When SbSeBr [Pnma, orthorhombic] is calculated with an independent-particle absorption spectrum (r²SCAN+D4, shifted to HSE06's gap) (remark: by direct transitions alone, 0.35 eV above the indirect gap), the photon energy at which absorption reaches 1 per μm is 2.27 eV.